First-principles data

gamma-In2S3 (space group #164); derived from the RPA on formation and cohesion (on PBEsol's orbitals); random-phase approximation (RPA) formation energy E_f normalized per S atom -1.11 eV